Simulation summary

| formula | case | method | remark | Zn 1s XPS binding energy shift (initial-state approximation) referenced to the mean of all Zn sites in the defect-free film [eV] | initial-state chemical shift of the Zn 1s XPS binding energy from the same atom's defect-free value [eV] |
|---|---|---|---|---|---|
| low-density a-InGaZnO$_4$ model with ρ = 5.53 g·cm⁻³ | Zn atom (bonded to 4 O; 3.89 Å from the defect) at an O vacancy (charge 0; the missing O was bonded to 2 In and 1 Ga; nearest metals In at 1.9 Å, In at 2.0 Å, Ga at 2.9 Å, Zn at 3.9 Å and Zn at 4.0 Å) | DFT-r2SCAN | not checked against measurements; a learned potential made the glass; with the core hole its sign may differ | -0.44 | -0.13 |